First-principles data

Formula & Symmetry & Theory & Result \\
\hline
C₂₀H₁₆Br₂CuN₈S₂ & P1̄ & r2SCAN+rVV10 & electron density of states mass 7.0 m_e; effective density of conduction states at 300 K 4.6e+20 per cm³; distance to the next conduction band of its spin 1.52 eV; distance to the conduction bottom of the other spin 1.62 eV; hole mass 24 m_e; hole density of states mass 8.3 m_e \\
Sc₆PtBi₂ & P6̄2m & r2SCAN meta-GGA & elastic constant (C11) 130 GPa; elastic constant (C12) 51.9 GPa; elastic constant (C13) 55.0 GPa; elastic constant (C33) 101 GPa; elastic constant (C44) 48.7 GPa \\
C₇H₃NO₄Zn & Pna2₁ & r2SCAN+rVV10 & elastic constant (C44) 21.6 GPa; elastic constant (C55) 8.2 GPa; elastic constant (C66) 16.2 GPa \\
Li₄AuI₅ & R3m & r2SCAN+rVV10 & electrons per atom (filled shells, Au 5d) 9.8; band centre from the valence band top (filled shells, Au 5d) -2.97 eV; electrons per atom (filled shells, I 5p) 5.6; band centre from the valence band top (filled shells, I 5p) -2.82 eV \\